compound & system & functional & remark & change in specific resistance relative to the clean grain boundary [fΩ m²] & RA product [fΩ m²] & mean reflection coefficient for electrons [%] & Landauer conductance per unit cross-sectional area [×10¹⁵ S/m²] \\
\hline
H impurity in the coherent twin boundary (Σ3 [1-10](111) symmetric tilt) of FCC Ir & interstitial impurity, 3.12 impurity atoms per nm² & PBEsol + Landauer transport & the same calculation in r2SCAN missed its lab check on pure metals' clean boundaries; the solute hardly binds there; the solute's site lies off the boundary plane; may not be converged & 0.011 & 0.107 & 17.1 & 1.588 \\
Mn substituted on the Co site at the CoSi2 (fluorite) Σ3 (112)[1-10] symmetric tilt boundary & 0.96 solute atoms/nm² & r²SCAN + Landauer transport & this method missed its lab check on pure metals' clean boundaries; what a magnetic solute adds depends strongly on the functional; may not be converged & 0.17 & 1.88 & 60.4 & 0.3213 \\
substitutional Co (Ni site) at the (111) twin boundary of NiSi in the MnP structure & 0.88 solute atoms/nm² & r²SCAN + Landauer transport & this method missed its lab check on pure metals' clean boundaries; the solute hardly binds there; the solute's site lies off the boundary plane; may not be converged & 0.040 & 1.59 & 49.4 & 0.3098 \\
B at the fcc Cu Σ13(320)[001] STGB & interstitial impurity, 4.34 impurity atoms per nm² & PBEsol + Landauer transport & the same calculation in r2SCAN missed its lab check on pure metals' clean boundaries; may not be converged & 0.203 & 0.319 & 27.1 & 0.8501 \\